According to mBEEF, an isolated sheet of Mo3Ta3S5NSe6 (distant dopant pair) (remark: doubtful) has a work function of 6.2 eV. At the GGA-PBEsol level, the (10-11) surface of Nb7Rh6 (space group R-3m) (4.4 Å film) shows a γ_surf of 2.8 J m-2.